Computed values

With DFT-PBEsol, we obtain for rhombohedral ordered CdSe0.5Te0.5 [R3m, No. 160] (-1% (0001) biaxial strain) a volume of 31 Å³/atom.
Calculations on MnCoPd3Pt3 [P-4m2] with SevenNet-l3i5 (machine-learned potential) yield a lowest optical phonon at the zone centre (negative if imaginary) of 84.92 cm⁻¹.